Calculated properties

Formula & System & Functional & Remark & Result \\
\hline
diamond cubic Si & Fe–In complex (Fe_i–In_Si), overall spin moment 4 μB when the defect charge is +1, 3 μB when it is 0 & DD-r2SCAN & from an extrapolated curve; such barriers missed their lab check, and real ones can be far lower & hole capture barrier Eb (classical, CCD, initial charge state q = 0) 0.01 eV \\
hexagonal La2O3 & Fe on the La site, overall spin moment 7 μB when the defect charge is +2, 6 μB when it is +1 & HISS & the host also self-traps holes; such barriers missed their lab check, and real ones can be far lower & hole capture barrier Eb (classical, CCD, initial charge state q = +1) 0.00 eV; Marcus hole-capture barrier, q = +1 0.00 eV \\